gaseous Ta(OEt), name: ethoxotantalum
functional: binary-encounter-Bethe (BEB) theory on Hartree-Fock orbitals with an ωB97M-V threshold
remark: not checked against measurements; Hartree-Fock's electronic state may differ from DFT's
total electron-impact ionization cross section at 50 eV: 12.2 Å²
total electron-impact ionization cross section at 70 eV: 12.5 Å²
total electron-impact ionization cross section at 100 eV: 12.0 Å²
total electron-impact ionization cross section at 200 eV: 9.43 Å²
total electron-impact ionization cross section at 500 eV: 5.52 Å²
total electron-impact ionization cross section at 1000 eV: 3.35 Å²

Rh5Ca2B4 (Fmmm), crystal structure from r²SCAN, cell edges a, b, c in order of increasing length
functional: LAK + Boltzmann transport with a constant mean free path
remark: not checked against measurements
transverse orbital magnetoresistance Δρ/ρ at Bλ = 100 T nm (averaged over three axes): 1.5 %
transverse orbital magnetoresistance Δρ/ρ at Bλ = 1000 T nm (averaged over three axes): 38 %
relative resistivity change from orbital motion in a longitudinal magnetic field, averaged over three axes at Bℓ = 100 T nm: 0.85 %
relative resistivity change from orbital motion in a longitudinal magnetic field, averaged over three axes at Bℓ = 1000 T nm: 19 %

amorphous phase of In-Ga-Zn-O with 2:2:1 cation stoichiometry, O atom (bonded to 3 In and 1 Ga; 3.96 Å from the defect) at interstitial H (charge +1; as a hydroxyl; nearest metals In at 2.3 Å, In at 2.6 Å, In at 2.7 Å, In at 2.7 Å and Ga at 3.0 Å)
functional: r²SCAN
remark: not checked against measurements; a learned potential made the glass; includes a lasting rearrangement of the glass; without the cell's charged background, about 0.2 eV higher per unit of positive charge; with the core hole its sign may differ
initial-state O 1s core-level binding energy shift relative to the O average in the defect-free film: -0.49 eV
initial-state ΔBE(O 1s) vs. the same atom without the defect: 0.04 eV

N in place of O at the 180° domain wall on (110) in polar orthorhombic (Pca21) HfO2, with the tetragonal pattern reversed and the polar layers in register, charge -1, defect at (0.25, 0.75, 0.25) of the non-polar parent's cell, 3-fold O site, one defect per 73 Å² of wall, wall moving with oxygen crossing the cation plane
functional: r²SCAN+rVV10
remark: not checked against measurements; depends on the cell's width; uncorrected for its images' field, which can attract the wall
activation energy for the domain wall to step through the defect (easier direction): 0.236 eV
migration barrier for the domain-wall step through the defect, harder direction: 0.317 eV
overall activation energy for the domain wall to cross the defect, easier direction: 0.340 eV
highest overall energy barrier for domain-wall motion past the defect in the harder direction: 0.341 eV

unsaturated bond on three-coordinate Si (nearest neighbors Ge, O and Si) near the boundary between SiO2 and the (001) face of Si0.5Ge0.5 strained to the lattice parameter of Si, 0.7 Å into the Si0.5Ge0.5 from interface 2, total charge 0, reaction: Si• + H2 → Si-H + H
functional: RPBE
remark: one path at one site in one model; the released atom ends up bonded, not free; the same calculation in HSE06 missed its lab check
forward activation energy: 0.33 eV

gaseous Co2(CO)8 in the saturated vapor over solid Co2(CO)8, molecular crystal, space group P21/m, Z = 4 in the primitive cell
functional: rev-vdW-DF2
remark: this method missed its lab check on differences between like compounds; melting and decomposition are ignored; this method overstates metal-organics' vapor pressures, on average over tenfold; this functional's sublimation energies depend on the pseudopotentials
mole fraction in the saturated vapor at a total pressure of 1 Torr: 1

non-crystalline WO3 bearing 4.1 surface OH per nm² to mimic the native oxide of W metal in comparison with non-crystalline SiO2 bearing 4.1 surface OH per nm², initial uptake of MoCl5 after the inhibitor (dimethylamino)trimethylsilane (100 Pa; a full layer wherever it stays), P_prec = 10 Pa
functional: transition-state theory on r²SCAN+rVV10 (no better than guessing on published processes)
remark: this method missed its lab check on sticking probabilities; first steps on ideal surfaces, not a film's selectivity; one patch of a glass that a learned potential made; the limits are for a further step that takes 1 s or no time; the slab has a lower form; this approach missed its lab check on selectivity; uptake on oxidised W may be too high
lower end of the estimated range of log10 of the oxidised W versus SiO2 uptake-rate ratio at 250 °C: 0.9
upper limit of log10 of the uptake rate on oxidised W over that on SiO2 at 250 °C: 4.1

bare (100)-oriented silicon surface with asymmetric dimers in a primitive (2×2) pattern, C atom (bonded to H and 2 C; one of 3 alike) of intact adsorbed aniline, surface coverage 0.85 nm⁻²
functional: r²SCAN+rVV10
C–H bond length: 1.08 Å
length of the shortest carbon–carbon bond: 1.34 Å
longest C–C bond length: 1.50 Å
z coordinate relative to the highest non-hydrogen atom of the slab without adsorbate: 2.2 Å

the reaction cyclo[CH2CH2CH2CH2CH2]* → cyclo[CH2CH2CH2CH2CH]* + H* on N/Ti-terminated TiN(100)
functional: RPBE//rev-vdW-DF2
remark: not checked against measurements
ΔEr (each adsorbed species calculated separately): 1.29 eV

reaction H2* + F* → HF* + H* on Mo(110) precovered with 10.7 F per nm², in-plane cell area 1.12 nm²
functional: rev-vdW-DF2
remark: this method missed its lab check on clean surfaces' barriers; an adsorbed state may be short-lived; the layer has a lower arrangement that the search missed
Ea of the reverse step, with the products adsorbed apart as the reference: 0.72 eV

amorphous In-Ga oxide (In:Ga = 3:1), O atom (neighbours Ga at 1.84 Å (which has 4 O), In at 2.08 Å (5 O), In at 2.13 Å (5 O); 2.16 Å from the defect) at an O vacancy (charge +2; the missing O was bonded to 4 In; nearest metals In at 2.3 Å, In at 2.3 Å, In at 2.5 Å, In at 3.0 Å and In at 3.2 Å)
functional: LAK with a full core hole on r²SCAN geometries
remark: such values missed their lab check; a learned potential made the glass; includes a lasting rearrangement of the glass
defect-induced shift of the same atom's O K-edge onset: -0.18 eV
shift of the intensity-weighted mean energy of the O K-edge absorption vs. the same atom with the defect absent: -0.38 eV

RuAl (Pm-3m), Ga on Al's site at the top of the slip by [001] on (110)
functional: RPBE on r²SCAN geometries
remark: not checked against measurements; the straight path's top, though a path that relaxes sideways is lower
ΔE_seg (site adjacent to the fault plane, nearest position, negative = segregation favored): -0.136 eV